Calculated properties

Q: What does r2SCAN give for Cu3In2 [P-3m1, trigonal]?
A: The density of states within about 0.2 eV of the Fermi energy is 0.233 states/eV per atom.

Task: estimate the MS-PBEl result for CoCuAl [Imma, orthorhombic].
Answer: density of states within about 0.2 eV of the Fermi energy 0.369 states/eV per atom, spin polarization near E_F 22.38 % and largest on-site spin moment 1.143 μB

Q: What does rev-vdW-DF2 give for FeGeO2 [P4/nmm, tetragonal] (on the lattice of SnGeO2)?
A: The density of states within about 0.2 eV of the Fermi energy is 0.518 states/eV per atom, the spin polarization near E_F is -54.21 % and the largest on-site spin moment is 2.816 μB.

Q: What does WC give for LuPt2Al2 [P4/nmm, tetragonal] (remark: doubtful)?
A: The density of states within about 0.2 eV of the Fermi energy is 0.448 states/eV per atom.

Q: What does PBEsol give for Hf5In2N3 [R-3m]?
A: The density of states within about 0.2 eV of the Fermi energy is 0.357 states/eV per atom.

Q: What does MN15-L give for La4O3 [I4/mmm, tetragonal] (-1% biaxial strain in the (001) plane)?
A: The density of states within about 0.2 eV of the Fermi energy is 0.598 states/eV per atom.

Q: What does HLE17 give for Pd4Cu5 [Immm]?
A: The density of states within about 0.2 eV of the Fermi energy is 0.253 states/eV per atom.

Q: What does r2SCAN give for Y4FeRuCo2 [Pm, monoclinic] (+1.5% biaxial strain in the (010) plane, other dimensions held)?
A: The density of states within about 0.2 eV of the Fermi energy is 0.821 states/eV per atom, the spin polarization near E_F is -39.82 % and the largest on-site spin moment is 2.237 μB.

Task: estimate the HSE06 result for PtCo3Pd [Imm2, orthorhombic].
Answer: density of states within about 0.2 eV of the Fermi energy 0.347 states/eV per atom, spin polarization near E_F -39.61 % and largest on-site spin moment 2.313 μB

Q: What does PBEsol give for SrCo3O4 [P4/mmm, tetragonal]?
A: The density of states within about 0.2 eV of the Fermi energy is 1.249 states/eV per atom and the largest on-site spin moment is 1.661 μB.

Q: What does r2SCAN give for Ta2W2Cu [I4/mmm, tetragonal]?
A: The density of states within about 0.2 eV of the Fermi energy is 0.613 states/eV per atom, the G_H is 81.04 GPa, the Young's modulus (Voigt–Reuss–Hill average) is 218.6 GPa, the C11 is 338.9 GPa, the C12 is 220.9 GPa and the C13 is 190.1 GPa.

Q: What does HSE06 give for ScPtAu2 [P4/mmm] (on the lattice of ScPtPd2)?
A: The density of states within about 0.2 eV of the Fermi energy is 0.546 states/eV per atom and the mean carrier speed at the Fermi energy is 4.226 10⁵ m/s.

Task: estimate the HSE06 result for IrCo5Ag2 [Amm2] (+0.5% uniaxial strain along [001]) (remark: doubtful: the run may have ended in a false, metastable or unconverged electronic or spin state).
Answer: density of states within about 0.2 eV of the Fermi energy 0.318 states/eV per atom, spin polarization near E_F -43.32 % and largest on-site spin moment 2.256 μB

Q: What does r2SCAN give for PbCd2SeTe2 [I4/mmm]?
A: The density of states within about 0.2 eV of the Fermi energy is 0.241 states/eV per atom.

Q: What does SCAN give for AgCu3Au3In [P-6m2, hexagonal] (at 9 GPa)?
A: The density of states within about 0.2 eV of the Fermi energy is 0.223 states/eV per atom.

Q: What does PBEsol give for Mg3Y4Ag [P4/mmm] (on the lattice of Mg3La4Ag)?
A: The density of states within about 0.2 eV of the Fermi energy is 1.179 states/eV per atom.

Q: What does r²SCAN+SOC give for FeMg6Ge2 [P-62m]?
A: The density of states within about 0.2 eV of the Fermi energy is 0.435 states/eV per atom, the largest on-site spin moment is 2.540 μB and the largest single-atom μ_orb (magnitude) is 0.088 μB.

Task: estimate the r2SCAN result for Ti6ZnSn [P4/mmm, tetragonal] (-1.5% biaxial strain in the (001) plane) (remark: doubtful: the average over energy may be far from the value at the Fermi level itself, and can even change the other way).
Answer: density of states within about 0.2 eV of the Fermi energy 1.002 states/eV per atom

Task: estimate the PBEsol result for CoNi3Pd4 [R3m, rhombohedral].
Answer: density of states within about 0.2 eV of the Fermi energy 1.437 states/eV per atom, spin polarization near E_F -70.67 % and largest on-site spin moment 1.941 μB

Q: What does PBEsol give for B2 VRu [Pm-3m] (at 12 GPa)?
A: The density of states within about 0.2 eV of the Fermi energy is 1.494 states/eV per atom and the mean carrier speed at the Fermi energy is 3.315 10⁵ m/s.

Task: estimate the MS0 result for Sn2ZnN [P6_3/mmc, hexagonal] (on the lattice of Ti2ZnN).
Answer: density of states within about 0.2 eV of the Fermi energy 0.309 states/eV per atom

Q: What does LDA give for Sc3TiPd4 [I4/mmm, tetragonal]?
A: The density of states within about 0.2 eV of the Fermi energy is 0.970 states/eV per atom.

Task: estimate the PBEsol result for dicobalt carbide [Pnnm, orthorhombic] (-0.8% uniaxial strain along [001]).
Answer: density of states within about 0.2 eV of the Fermi energy 0.943 states/eV per atom, total energy per atom referenced to zero strain 0.632 meV/atom and uniaxial stress (+ tensile, − compressive) -2.482 GPa

Task: estimate the AM05 result for MgY2Cu2 [P4/mbm, tetragonal].
Answer: density of states within about 0.2 eV of the Fermi energy 1.057 states/eV per atom

Task: estimate the rVV10 result for Ta2Nb3Ti2 [R-3m, rhombohedral] (on the lattice of Ta2W3Ti2).
Answer: density of states within about 0.2 eV of the Fermi energy 1.684 states/eV per atom

Task: estimate the PBEsol result for BaSrZn2Sn2 [P-3m1] (-2.4% biaxial strain in the (0001) plane).
Answer: density of states within about 0.2 eV of the Fermi energy 0.306 states/eV per atom, total energy per atom referenced to zero strain 9.485 meV/atom and mean in-plane stress (negative in compression) -2.315 GPa

Task: estimate the r2SCAN result for TiFeGa [I4mm, tetragonal] (on the lattice of VFeGa).
Answer: density of states within about 0.2 eV of the Fermi energy 0.858 states/eV per atom, mean carrier speed at the Fermi energy 2.236 10⁵ m/s, G_H 83.59 GPa, Young's modulus (Voigt–Reuss–Hill average) 224.4 GPa, C11 361.6 GPa and C12 158.3 GPa

Task: estimate the PBEsol result for Rh2CoBi [I4/mmm, tetragonal].
Answer: density of states within about 0.2 eV of the Fermi energy 0.595 states/eV per atom, mean carrier speed at the Fermi energy 3.535 10⁵ m/s, spin polarization near E_F -20.06 %, G_H 68.43 GPa, Young's modulus (Voigt–Reuss–Hill average) 183.2 GPa and C11 248.9 GPa

Q: What does r2SCAN give for Au4Zn2Al [I4/mmm, tetragonal] (+2.4% biaxial strain in the (001) plane, other dimensions held)?
A: The density of states within about 0.2 eV of the Fermi energy is 0.281 states/eV per atom and the mean in-plane stress (negative in compression) is 5.535 GPa.

Task: estimate the BEEF-vdW result for Al4NP2Sb [Amm2, orthorhombic].
Answer: density of states within about 0.2 eV of the Fermi energy 0.147 states/eV per atom

Q: What does PBEsol give for PdCuSb4 [P4/mmm]?
A: The density of states within about 0.2 eV of the Fermi energy is 0.410 states/eV per atom.

Q: What does HSE06 give for BaAg2As2 [I4/mmm, tetragonal] (at 4 GPa)?
A: The density of states within about 0.2 eV of the Fermi energy is 0.244 states/eV per atom.